Computed values

Q: What does PBEsol ΔSCF on r2SCAN+rVV10 geometries give for a C atom (in C4H10N; bonded to 3 H and C; one of 2 alike) of reacted SiH2(NEt2)2 (split into C4H12NSi (on O) and C4H10N (on Si)) on dried a-SiO$_{2}$ with strained, exposed Si atoms and 1.4 free OH groups per nm² (coverage 0.69 × 10¹⁴ cm⁻²) (remark: not checked against measurements; one small patch, and a learned potential made the glass; the surface is metastable, as it has a lower form; other products may be lower)?
A: The core-level C 1s binding-energy shift (relative to C bonded to 3 H and C in gaseous SiH2(NEt2)2) is 0.01 eV.